First-principles data

At the DFT-r2SCAN level, intermetallic IrCuGa2 (space group Cmme) shows a formation energy of -0.37 eV per atom.

At the DFT-r2SCAN level, the sodium calcium lutetium fluoride Na2CaLuF8 (space group I-4m2) shows a formation energy of -3.48 eV per atom.

At the r²SCAN+rVV10 level, C9H9N5O (space group P-1) shows a formation energy of -0.06 eV per atom.

According to r²SCAN+rVV10, the silver copper selenide AgCuSe (space group Cm) has a formation energy of -0.08 eV per atom.